DFT results

At the r2SCAN level, BaLa₅Ga₃ [No. 62] shows a heat of formation of -0.46 eV per atom.